{"formula": "YbTa2O6", "sg": "Pnma", "xc": "HSE06", "calculated Eg (direct) [eV]": 0.94}